DFT results

We ran r2SCAN meta-GGA on ScTi5Ir6 (Immm) and found that its V_zz(Sc) is -1.86 ×10²¹ V/m², its Sc-site field-gradient asymmetry parameter is 0.27, its abs(C_Q) for Sc is 9.90 MHz and its highest Sc NQR frequency is 2.11 MHz.

We ran r2SCAN meta-GGA on type-II clathrate RbNa2Ge17 and found that its density of states at the Fermi energy is 0.33 per eV per atom.

We ran r²SCAN shifted to the HSE06 gap on calcium selenite (CaSeO3) (No. 4) and found that its n(0) is 1.71, its optical permittivity ε_opt is 2.94, its refractive index at 589 nm is 1.74, its birefringence Δn at long wavelengths is 0.081, its birefringence Δn at 589 nm is 0.087 and its V-number is 42.

We ran r²SCAN+U on Rb2FeIF6 (No. 139) and found that its basal-plane hole effective mass is 4.9 mₑ.

When the potassium yttrium plutonium telluride K3YPu2Te6 (No. 12) is calculated with r²SCAN+rVV10, the net magnetic moment μ is 0.00 μB/atom.

When InIBr2 (P-1) is calculated with r²SCAN+rVV10 shifted to the HSE06 gap, the index of refraction at 42° to the a-axis for a wavelength of 589 nm is 2.12, the index of refraction at 57° to the a-axis for a wavelength of 589 nm is 2.21 and the n (λ = 589 nm, E at 31° to b) is 2.22.

We ran r2SCAN meta-GGA on the Mg-Ga-Sn compound Mg5Ga4Sn (No. 123) and found that its total DOS at the Fermi energy calculated with SOC is 0.34 per eV per atom.

When the Sc-Cu-Ag compound Sc3Cu2Ag (No. 123) is calculated with r2SCAN meta-GGA (remark: metallic, and in good metals electrons carry most of the heat), the Pugh's ratio B/G is 2.28, the longitudinal acoustic velocity is 5.09 km/s, the transverse speed of sound is 2.68 km/s, the average elastic wave velocity v_m is 2.99 km/s, the Debye temperature θ_D is 340 K and the minimal lattice thermal conductivity (k_min) is 0.85 W/m·K.

When BaMg2Pd3 (P6/mmm) is calculated with r2SCAN meta-GGA, the bare plasma frequency ω_pl is 4.57 eV, the rms Fermi velocity ⟨v_F²⟩^(1/2) is 7.25 ×10⁵ m/s, the electrical resistivity times electron MFP is 17.9 ×10⁻¹⁶ Ω m², the minimum plasma energy ħω_p is 3.55 eV, the largest principal value of ω_p is 6.11 eV and the ρ × λ (best axis) is 10.9 ×10⁻¹⁶ Ω m².

When Fr6H5F (No. 12) is calculated with r²SCAN+rVV10, the heat of formation is -0.66 eV/atom.

When the copper nickel tin sulfide CuNiSnS4 (No. 74) is calculated with r2SCAN meta-GGA, the net magnetic moment μ is 0.14 μB/atom.

We ran r2SCAN meta-GGA on ordered Hf0.5Ti0.5In (No. 123) and found that its ρλ along the worst axis is 35.9 ×10⁻¹⁶ Ω m².

We ran r²SCAN+rVV10 on MnTe2S6 (No. 12) and found that its Pugh's ratio B/G is 2.77, its longitudinal acoustic velocity is 3.25 km/s, its transverse speed of sound is 1.60 km/s, its average elastic wave velocity v_m is 1.80 km/s, its Debye temperature θ_D is 188 K and its minimal lattice thermal conductivity (k_min) is 0.44 W/m·K.

We ran r²SCAN+rVV10 on Ba2AgAu3Bi4 (P-4m2) and found that its average QTAIM atomic volume of Ba is 28.7 Å^3, its average QTAIM atomic volume of Ag is 23.1 Å^3, its average QTAIM atomic volume of Au is 28.3 Å^3 and its average QTAIM atomic volume of Bi is 30.1 Å^3.

When yttrium zirconate (Y2Zr2O7) (No. 4) is calculated with r2SCAN meta-GGA, the convex hull distance ΔE_hull is 71 meV atom⁻¹, the cohesive energy of the solid is 7.35 eV/atom and the theoretical density is 5.41 g/cm³.

We ran r2SCAN meta-GGA on the Ca-Mg-Au compound Ca8Mg2Au (No. 12) and found that its interband contribution to ε_2 at 3 eV is 3.1 and its interband contribution to ε_2 at 5 eV is 2.8.

When the Ca-La-Ag compound Ca3LaAg2 (No. 26) is calculated with r2SCAN meta-GGA, the net magnetic moment μ is 0.03 μB/atom.

We ran r2SCAN meta-GGA on the lanthanum manganese rhodium phosphide LaMnRhP2 (No. 119) and found that its 5d-projected local density of states at the Fermi level per eV per lanthanum atom is 0.46, its 4f-projected local density of states at the Fermi level per eV per lanthanum atom is 0.12, its 3d-projected local density of states at the Fermi level per eV per manganese atom is 0.55, its 4d-projected local density of states at the Fermi level per eV per rhodium atom is 0.74 and its 3p-projected local density of states at the Fermi level per eV per phosphorus atom is 0.35.

When Nd2H2SeS (No. 164) is calculated with r²SCAN shifted to the HSE06 gap, the n(0) is 2.66, the optical permittivity ε_opt is 7.07, the refractive index at 589 nm is 2.84, the birefringence Δn at long wavelengths is 0.090, the birefringence Δn at 589 nm is 0.136 and the V-number is 10.

When calcium magnesium oxide (CaMgO2) (No. 62) is calculated with HSE06 hybrid DFT, the computed E_g^dir is 4.98 eV and the computed band gap with SOC is 4.98 eV.

When Ba2V2O7 (P-1) is calculated with r2SCAN meta-GGA, the stiffness coefficient c24 is -0.7 GPa, the stiffness coefficient c25 is 4.6 GPa, the stiffness coefficient c26 is -2.4 GPa, the stiffness coefficient c34 is 4.8 GPa, the stiffness coefficient c35 is 3.9 GPa and the stiffness coefficient c36 is -7.0 GPa.

When Fr3PaF8 (I4/mmm) is calculated with HSE06 hybrid DFT, the computed E_gap is 6.71 eV.

When the rhodium palladium antimonide Rh3PdSb2 (No. 26) is calculated with r2SCAN meta-GGA, the 4d-projected local density of states at the Fermi level per eV per rhodium atom is 0.40, the 4d-projected local density of states at the Fermi level per eV per palladium atom is 0.13, the 5s-projected local density of states at the Fermi level per eV per antimony atom is 0.024 and the 5p-projected local density of states at the Fermi level per eV per antimony atom is 0.14.

We ran r²SCAN+U on the lithium iron bromide Li5FeBr8 (No. 65) and found that its computed E_gap is 1.93 eV.

We ran r²SCAN+rVV10 on K5AsS4Br2 (No. 38) and found that its computed E_g^dir is 2.54 eV.

We ran r2SCAN meta-GGA on the Pt-Au-In compound Pt2AuIn (No. 123) and found that its shortest Pt–Au bond length is 2.85 angstrom and its shortest Pt–In bond length is 2.85 angstrom.

When the Ba-Zn-In-Sn compound Ba2Zn3In4Sn (No. 115) is calculated with r2SCAN meta-GGA, the 5p-projected electron count per Ba site in the occupied bands is 6.0, the barium 5p band centre (filled states only, Fermi level at zero) is -13.82 eV, the 3d-projected electron count per Zn site in the occupied bands is 10, the zinc 3d band centre (filled states only, Fermi level at zero) is -7.38 eV, the 5s-projected electron count per In site in the occupied bands is 1.4 and the indium 5s band centre (filled states only, Fermi level at zero) is -5.41 eV.

When Gd4NCl5 (No. 12) is calculated with r2SCAN meta-GGA, the avg. Bader charge (Gd) is 1.50 e, the avg. Bader charge (N) is -2.01 e and the avg. Bader charge (Cl) is -0.80 e.

When the vanadium nickel antimonide VNiSb2 (No. 62) is calculated with r2SCAN meta-GGA, the abs(C_Q) for Ni is 7.69 MHz and the highest Ni NQR frequency is 4.24 MHz.

When Sr2MgSbO6 (No. 225) is calculated with HSE06 hybrid DFT, the size of the largest magnetic moment inside any oxygen atomic sphere is 0.17 μB.

We ran r2SCAN meta-GGA on Na4CuO3 (Cc) and found that its CBM effective mass is 6.60 mₑ.

When the potassium manganese iron oxide KMn3FeO8 (No. 8) is calculated with r²SCAN+U, the largest sphere-integrated spin magnetisation is 3.92 μB.